Simulation summary

According to r²SCAN ΔSCF, the H(i)–Be(Ga) complex in zinc-blende gallium(III) arsenide in F-43m (charge 0, atom: As with 1 Be at 2.23 Å and 3 Ga at 2.45 Å, 2.2 Å from the defect) (remark: such values missed their lab check; one k-point can split like atoms by about 0.3 eV) has an As 3d core-level binding energy shift from the defect-free crystal of -0.15 eV, an initial-state contribution to the As 3d core-level shift relative to the perfect crystal of -0.21 eV and a final-state contribution to the As 3d core-level shift relative to the perfect crystal of 0.06 eV.
According to HSE06 ΔSCF on r²SCAN geometries, the point defect Ru(Ga) in CuAu-I ordered In0.5Ga0.5As in P-4m2 (In and Ga in alternate (001) planes (the real alloy is mostly random), charge +1, atom: As with 1 Ru at 2.37 Å, 1 Ga at 2.53 Å and 2 In at 2.67 Å, 2.4 Å from the defect) (remark: such values missed their lab check; one k-point can split like atoms by about 0.3 eV) has an As 3d core-level binding energy shift from the defect-free crystal of 0.32 eV.
According to r²SCAN ΔSCF on HSE06 geometries, an As atom (bonded to 2 Ga at 2.42 to 2.54 Å, 1 Al at 2.51 Å and 1 In at 2.62 Å; 1.5 Å from the defect's centre; 0.7 Å into the In0.5Ga0.5As from the interface) at an As dangling bond (backed by two Ga and one In) with added F (charge -2; 0.7 Å into the amorphous Al2O3 from the interface) in a stack of Al2O3 on In0.5Ga0.5As(110) (remark: atoms' shifts narrowly missed their lab check; one small model of the interface; the alloy is an ordered stand-in; the passivant doesn't stay bonded at the defect; the defect has rebonded away from its first site) has a defect-induced shift in the As 3d binding energy of the same atom of -1.17 eV.